Computed values

formula; system; method; remark; polarization reversal barrier [meV per formula unit]; E_reversed − E_initial (dopants fixed in place) [meV per formula unit]; half the switched polarization along c [μC/cm²]
polar Pca2₁ phase of Hf0.5Zr0.5O2 with 6.25 cat.% La and H on 3.12% of anion sites; σ = 0, Hf15Zr15La2O62H2 SQS (one configuration), homogeneous P reversal through Pbcm, O anions traversing the metal planes; DFT (PBEsol); not checked against measurements; 141.7; 0.9; 65.8